crystal & symmetry & functional & result \\
\hline
Ca1 Ge1 Pd6 Sc1 & P2$_1$/m & r2SCAN & mean atomic volume 17.2 Å³ per atom \\
TlPbBr2Cl & Cmcm & r²SCAN+rVV10 & magnetization M 0.00 μB per atom \\
beryllium silicon nitride (BeSiN$_2$) & Pmc2$_1$ & AFQMC on cohesion (with the RPA's size correction) & AFQMC atomization energy per atom 5.91 eV/atom; ratio of the correlation contribution to the total cohesive energy 33 % \\
Br6 K2 Tc1 & Fm$\bar{3}$m & r²SCAN+rVV10 & mean atomic volume 30.3 Å³ per atom \\
La2Tm4O9 & R-3 & r2SCAN & mean atomic volume 16.4 Å³ per atom \\
Fe1 Na2 O4 Ti1 & P2/m & r2SCAN & ΔE$_f$ -2.30 eV/atom \\
SrTh2O4(O2) & P63/mmc & r2SCAN & clamped-ion permittivity ε$_∞$ computed with the r2SCAN functional 4.04 \\
Ba1 Be1 Ge2 Te6 & P1 & r2SCAN & magnetization M 0.00 μB per atom \\